Simulation summary

* KFe(CO)3(CN)3 [R-3]: r2SCAN+rVV10 electron mass (in the ab plane) 19 m_e
* AgVCl5 [C2/c]: r2SCAN+U+rVV10 electron mass (at 13° from [10−1]) 3.2 m_e, electron mass (at 14° from [101]) 6.8 m_e, electron mass (along b) 8.6 m_e